* RbRh5S8 [C2/m]: DFT-r2SCAN electron mass (at 23° from [101]) 1.2 m_e, electron mass (along b) 1.7 m_e